formula	space group	system	method	result
Mg₄SeTe₃	R3m, no. 160	As incorporated on the Se sublattice, site fraction 1/4	AM05	net spin moment of the cell 1 μB; largest spin moment on one atom 0.506 μB
tetragonal scheelite bismuth vanadium tetraoxide	I4₁/a, no. 88	-	HSE06	calculated band gap 3.4 eV
HfZrTi₂As₂	I4mm, no. 107	neutral As-on-Zr antisite, 30-atom host supercell	PBEsol	density of states within about 0.4 eV of the Fermi level 0.603 states/eV per atom
Ti₂PS₂	R3̄m, no. 166	nanosheet, 1L	HISS	work function 5.7 eV